Fe4RhGa5 (space group P4/mmm) by DFT-PBEsol → magnetic moment per atom 0.24 μB/atom
Gd2Cu2S5 (space group P4_2/m) by DFT (r2SCAN) (remark: without LO-TO splitting) → highest optical phonon frequency at Γ 332 cm⁻¹
antifluorite dipotassium hexachlororhenate, ε_[001] = +3%, uniaxial by DFT-PBEsol (remark: not the ground state) → magnetic moment per atom 0.33 μB/atom
Cs2NaLi2Br5 (space group P1), ordered Cm structure by CAM-B3LYP → calculated electronic band gap 8.36 eV
URuGa5 (space group P4/mmm), ε_[001] = +2.4%, uniaxial by SOGGA → calculated electronic band gap 0.00 eV
TiRu5CoAl5 (space group I-4m2) by PET-OMat-S (machine-learned potential) → bulk elastic modulus 193 GPa
carbon bisulfide (CS2) (space group P4_2/mnm) by PET-MAD-S 1.6+D3(BJ) (machine-learned potential) (remark: doubtful: it relaxed to a cell whose proportions differ from the given one's by over 8%) → bulk elastic modulus 4 GPa
Fe6CoMn2Ni3 (space group P4mm) by DFT (r2SCAN) → magnetic moment per atom 2.12 μB/atom